First-principles data

C15 ThRu2, biaxially strained by +1% in the (001) plane by DFT-r2SCAN (remark: doubtful: the average over energy may be far from the value at the Fermi level itself, and can even change the other way) => density of electronic states g(E) within roughly 0.2 eV on either side of the Fermi level 1.178 states/eV per atom
BO2N (Pmm2) by HSE06@PBE => theoretical electronic band gap 2.51 eV